First-principles data

Calculations on ScHS (No. 187) with DFT (r2SCAN) yield an electron density-of-states effective mass of 1.7 m_e, an effective conduction band density of states (300 K) of 5.5e+19 cm^-3, an energy difference between the first and second conduction bands of 0.00 eV, a hole effective mass of 0.17 m_e, a hole DOS mass m_dh of 0.23 m_e and an effective density of states at the valence band edge at 300 K of 2.7e+18 cm^-3.